First-principles data

The (110) surface of Hf2Au3 (I4/mmm) (9.8 Å film) was studied in r2SCAN, where its work function equals 4.44 eV.